DFT results

gallium nitride [#186], (10$\bar{1}$0) cleavage with B replacing Ga atoms at the fracture plane, wurtzite structure, 1.51 B per nm² or 1 per 4 primitive cells of the plane, neutral cell, cut between atomic planes 1.84 Å apart, with Ga and N outermost on both sides by r²SCAN+rVV10 on r²SCAN geometries (remark: not checked against measurements) -> change in relaxed work of separation per B atom (bulk-to-surface segregation energy, negative if embrittling) -1.78 eV, relative change in relaxed work of separation with respect to the pure crystal -10.5 %, ideal work of separation to form two relaxed surfaces 3.69 J m-2